Computed values

formula & system & functional & N(E) within ~0.4 eV of E_F [states/eV per atom] \\
\hline
CsCl-type RuSc & substitutional zirconium on the scandium site, doped with 25% zirconium & GGA-PBEsol & 0.657 \\